DFT results

PET-MAD-S 1.6 (machine-learned potential) gives CsAgO (space group No. 139) (remark: without LO-TO splitting) a maximum zone-center phonon frequency (no LO-TO splitting) of 491 cm-1.
PET-OMat-S (machine-learned potential) gives an isolated sheet of CoCl2 (remark: without LO-TO splitting) a maximum zone-center phonon frequency (no LO-TO splitting) of 247 cm-1.
PET-OMat-S (machine-learned potential) gives TiMoRe2 (space group No. 225) (-3% biaxial strain in the (110) plane) (remark: without LO-TO splitting) a maximum zone-center phonon frequency (no LO-TO splitting) of 309 cm-1.
MACE-MPA-0 (machine-learned potential) predicts that Co3CuTe4 (space group P2/m) (remark: without LO-TO splitting) has a maximum zone-center phonon frequency (no LO-TO splitting) of 197 cm-1.